According to r²SCAN+rVV10, hexafluoroacetylacetone (enol) adsorbed on bare Mo(110) (coverage 0.89 per nm², intact) has a shortest bond from adsorbate O to surface Mo of 2.10 Å, a shortest bond from adsorbate C to surface Mo of 2.16 Å, a largest adsorption-induced change in C-O bond length of 0.173 Å, a maximum change in C–C bond length upon adsorption of 0.106 Å and a largest adsorption-induced change in C-F bond length of 0.042 Å.